Calculated properties

CrIrTe [Cmcm], at 2 GPa by r²SCAN+D3(BJ) => volume per atom 19.2 Å³ per atom
SrB2PbO6 [R-3, No. 148], under biaxial strain of +3% in the (0001) plane by DFT-r2SCAN => volume per atom 12.9 Å³ per atom
SnCdSSe [P2/m, No. 10], under biaxial strain of -0.8% in the (001) plane by PET-OMAD-S (machine-learned potential) => volume per atom 22.8 Å³ per atom
LiMgCu12Al2 [Imm2, No. 44], under biaxial strain of -1.6% in the (010) plane by DFT-PBEsol => volume per atom 11.9 Å³ per atom
ScAl2Ga6 [P6/mmm, No. 191] by DFT-PBEsol => volume per atom 17.1 Å³ per atom
Pt2Cu7 [P-31m, No. 162] by r²SCAN+rVV10 => volume per atom 12.4 Å³ per atom
GaNbCN [P-6m2] by vdW-DF3-opt2 => volume per atom 10.7 Å³ per atom
GeAs2Te4 [R-3m, No. 166], under biaxial strain of -0.5% in the (0001) plane by r²SCAN+rVV10 => volume per atom 27.7 Å³ per atom